Computed values

[HSE06-D3(BJ)//r2SCAN+rVV10 with a CCSD(T) cluster correction] single-silanol-terminated (101) surface of α-cristobalite SiO2 with a hydroxyl density of 4.9 nm⁻², etch step (*O)3Si(CF3) + H2O(g) → (*O)3Si(OH) + CHF3(g) (H2O replacing CF3), cell area 1.63 nm² (remark: not checked against measurements): ΔE_ads prior to reaction (< 0 when bound) = -0.54 eV, reaction energy from separated reactants to separated products = -1.58 eV, reaction energy before product desorption (relative to isolated reactants) = -1.84 eV, desorption energy of the gas-phase product = 0.27 eV
[r2SCAN+rVV10] Si(100)-2×1 with both atoms of every dimer capped by a single H, reaction Si-H* + GaMe3 → Si-GaMe2* + CH4 (ligand exchange on a hydrogen-ended surface), 1.18 nm² supercell (remark: not checked against measurements): adsorption energy of the reactant before it reacts (negative values mean binding) = -0.44 eV, reaction energy from separated reactants to separated products = -0.93 eV, energy of the adsorbed products relative to the separated reactants, before desorption = -1.10 eV, product desorption energy = 0.17 eV